First-principles data

According to PET-OMAD-S (machine-learned potential), ZrSiC2 (space group P3m1, no. 156) has an energy of formation of 0.0 eV/atom.